- hydroxylated β-Ga2O3(010), with 5.8 terminal OH and 5.8 bridging OH per nm², etch step *Ga + *OH + HF(g) + NH3(g) → *Ga-F + H2O(g) + NH3(g) (HF turning OH into H2O, with NH3 as the proton's relay), 1.37 nm² cell: r2SCAN+rVV10 (remark: not checked against measurements; a better way to the gas may need less) energy change on desorption of both gaseous product molecules 2.31 eV